Calculated properties

| formula | symmetry | system | method | result |
|---|---|---|---|---|
| Sb2Te3 | R-3m | two-dimensional structure, 2 layers | HSE | valence band maximum below the vacuum level 4.82 eV |
| YScAl2O6 | Imm2 | - | r²SCAN | density ρ 4.805 g cm⁻³; ⟨dNN⟩ 1.934 Å; lattice parameter a 5.173 Å; b 7.380 Å; unit cell dimension c 5.138 Å; average bond length from Y to its 5 closest atoms 2.291 Å |
| CdP2 | Pna2_1 | (010) face, 11.0 Å film | HSE06@PBE | valence band maximum below the vacuum level 5.20 eV |
| BiSb3Se2Te4 | - | two-dimensional structure | GGA-PBEsol | me* 0.09 m0 |